Computed values

We ran LDA on a parallel bilayer of InSe in AbbA BccB stacking (under a vertical pressure of 0.5 GPa, sites lettered from the bottom, anions in capitals) (remark: not checked against measurements) and found that its VBM relative to the vacuum level above is -5.763 eV and its conduction-band minimum (CBM) measured from the upper-surface vacuum level is -4.730 eV. We ran LDA on 3R-stacked bilayer MoS2 (AbA BcB) (strain: -4% biaxial, stacking order: bottom → top, anions: uppercase) (remark: not checked against measurements) and found that its VBM relative to the vacuum level above is -5.998 eV and its conduction-band minimum (CBM) measured from the upper-surface vacuum level is -4.591 eV.